Computed values

zinc-blende aluminum nitride(1 1 0), 10.9 Å film by PBE → surface energy per unit area 2.2 J/m²
Al4CuRu(1 0 0) (P4/nmm, no. 129), 10.3 Å film by WC (remark: doubtful: it includes the strain energy of another functional's geometry) → surface energy per unit area 1.6 J/m²